{"formula": "SrPd5As3", "sg": "Cmcm, #63", "xc": "r²SCAN", "electrons per atom (filled shells, Pd 4d)": 9.2, "band centre from the Fermi level (filled shells, Pd 4d) [eV]": -3.38, "electrons per atom (filled shells, As 4s)": 1.7, "band centre from the Fermi level (filled shells, As 4s) [eV]": -11.86, "electrons per atom (filled shells, As 4p)": 3.7, "band centre from the Fermi level (filled shells, As 4p) [eV]": -4.20}
{"formula": "Ca2NiCuAs2", "sg": "P-6m2", "xc": "r²SCAN", "electrons per atom (filled shells, Ni 3d)": 9.0, "band centre from the Fermi level (filled shells, Ni 3d) [eV]": -1.31, "electrons per atom (filled shells, Cu 3d)": 9.8, "band centre from the Fermi level (filled shells, Cu 3d) [eV]": -3.16, "electrons per atom (filled shells, As 4s)": 1.7, "band centre from the Fermi level (filled shells, As 4s) [eV]": -11.14}
{"formula": "Ba6AsTe2At3", "sg": "C2/m, #12", "xc": "r2SCAN+rVV10", "electrons per atom (filled shells, Ba 5p)": 5.9, "band centre from the Fermi level (filled shells, Ba 5p) [eV]": -15.00, "electrons per atom (filled shells, As 4s)": 1.8, "band centre from the Fermi level (filled shells, As 4s) [eV]": -10.21, "electrons per atom (filled shells, As 4p)": 5.0, "band centre from the Fermi level (filled shells, As 4p) [eV]": -2.30}
{"formula": "Zr3Pd", "sg": "Cmcm, #63", "xc": "r²SCAN", "electrons per atom (filled shells, Zr 4d)": 3.0, "band centre from the Fermi level (filled shells, Zr 4d) [eV]": -1.53, "electrons per atom (filled shells, Pd 4d)": 9.1, "band centre from the Fermi level (filled shells, Pd 4d) [eV]": -4.15}
{"formula": "La2Mg4FePt", "sg": "Amm2, #38", "xc": "r²SCAN", "electrons per atom (filled shells, Pt 5d)": 9.2, "band centre from the Fermi level (filled shells, Pt 5d) [eV]": -3.49}
{"formula": "Ce2IrIn8", "sg": "P4/mmm", "xc": "r²SCAN", "electrons per atom (filled shells, In 5s)": 1.1, "band centre from the Fermi level (filled shells, In 5s) [eV]": -5.49, "electrons per atom (filled shells, In 5p)": 1.9, "band centre from the Fermi level (filled shells, In 5p) [eV]": -2.94}
{"formula": "FeNi9Ga2", "sg": "P4/mmm, #123", "xc": "r²SCAN", "electrons per atom (filled shells, Ga 4p)": 2.6, "band centre from the Fermi level (filled shells, Ga 4p) [eV]": -4.38}
{"formula": "RbNiUTe3", "sg": "P21/m, #11", "xc": "r2SCAN+rVV10", "electrons per atom (filled shells, Rb 4p)": 6.0, "band centre from the Fermi level (filled shells, Rb 4p) [eV]": -11.72, "electrons per atom (filled shells, Ni 3d)": 8.9, "band centre from the Fermi level (filled shells, Ni 3d) [eV]": -1.47, "electrons per atom (filled shells, U 6d)": 2.6, "electrons per atom (filled shells, U 5f)": 2.9}
{"formula": "YTiRuSi2", "sg": "I-4m2", "xc": "r²SCAN", "electrons per atom (filled shells, Y 4d)": 2.1, "band centre from the Fermi level (filled shells, Y 4d) [eV]": -2.49, "electrons per atom (filled shells, Ti 3d)": 2.9, "band centre from the Fermi level (filled shells, Ti 3d) [eV]": -1.91, "electrons per atom (filled shells, Ru 4d)": 7.4, "band centre from the Fermi level (filled shells, Ru 4d) [eV]": -2.45}
{"formula": "RaGdCuO2(BO3)", "sg": "P4bm, #100", "xc": "r2SCAN+U", "electrons per atom (filled shells, Gd 5d)": 1.2, "band centre from the valence band top (filled shells, Gd 5d) [eV]": -3.32, "electrons per atom (filled shells, Gd 4f)": 7.1, "band centre from the valence band top (filled shells, Gd 4f) [eV]": -3.00, "electrons per atom (filled shells, Cu 3d)": 9.2, "band centre from the valence band top (filled shells, Cu 3d) [eV]": -3.66}
{"formula": "NdCl3·6H2O", "sg": "P2/c, #13", "xc": "r2SCAN+rVV10", "electrons per atom (filled shells, Cl 3p)": 5.6, "band centre from the valence band top (filled shells, Cl 3p) [eV]": -0.48}
{"formula": "Rb2TeBr4F2", "sg": "C2/m", "xc": "r2SCAN+rVV10", "electrons per atom (filled shells, Br 4p)": 5.5, "band centre from the valence band top (filled shells, Br 4p) [eV]": -1.69, "electrons per atom (filled shells, F 2p)": 5.6, "band centre from the valence band top (filled shells, F 2p) [eV]": -3.79}
{"formula": "LaHfCu10", "sg": "Pmmm", "xc": "r²SCAN", "electrons per atom (filled shells, La 5d)": 2.6, "band centre from the Fermi level (filled shells, La 5d) [eV]": -2.81, "electrons per atom (filled shells, La 4f)": 0.2, "band centre from the Fermi level (filled shells, La 4f) [eV]": -2.43, "electrons per atom (filled shells, Hf 5d)": 3.1, "band centre from the Fermi level (filled shells, Hf 5d) [eV]": -2.65}
{"formula": "cubic Zn2Ti3O8", "xc": "r²SCAN", "electrons per atom (filled shells, Zn 3d)": 9.9, "band centre from the valence band top (filled shells, Zn 3d) [eV]": -4.09, "electrons per atom (filled shells, Ti 3d)": 1.9, "band centre from the valence band top (filled shells, Ti 3d) [eV]": -2.95, "electrons per atom (filled shells, O 2p)": 5.0, "band centre from the valence band top (filled shells, O 2p) [eV]": -2.30}
{"formula": "Zr2TiPdN", "sg": "P4/mmm, #123", "xc": "r²SCAN", "electrons per atom (filled shells, Zr 4d)": 2.9, "band centre from the Fermi level (filled shells, Zr 4d) [eV]": -2.18, "electrons per atom (filled shells, Ti 3d)": 2.7, "band centre from the Fermi level (filled shells, Ti 3d) [eV]": -1.69, "electrons per atom (filled shells, Pd 4d)": 9.2, "band centre from the Fermi level (filled shells, Pd 4d) [eV]": -3.29}
{"formula": "LaPd4Ga8", "sg": "I4/mmm, #139", "xc": "r²SCAN", "electrons per atom (filled shells, Ga 4s)": 1.1, "band centre from the Fermi level (filled shells, Ga 4s) [eV]": -6.71, "electrons per atom (filled shells, Ga 4p)": 2.0, "band centre from the Fermi level (filled shells, Ga 4p) [eV]": -3.98}